Formula, Case, Functional, Result
Ru(C3H6NO2)(H2O)4²⁺ (aq), "octahedral, doublet, ligand bound by 1 amine N and 1 carboxyl O; ligand, in any protonation state: L-alaninate", B3LYP-D4/C-PCM with no outer waters, bond length from Ru to the ligand's carboxyl O 1.965 Å; bond length from Ru to the ligand's amine N 2.067 Å; shortest bond length from Ru to water 2.045 Å; longest bond length from Ru to water 2.147 Å
aqueous [Ru(C2H4NO2)(OH)(H2O)3]⁺ ion, "octahedral, doublet, ligand bound by 1 amine N and 1 carboxyl O; ligand, in any protonation state: glycinate", B3LYP-D4/C-PCM with no outer waters, bond length from Ru to the ligand's carboxyl O 2.002 Å; bond length from Ru to the ligand's amine N 2.071 Å; bond length from Ru to hydroxide 1.930 Å; shortest bond length from Ru to water 2.114 Å; longest bond length from Ru to water 2.161 Å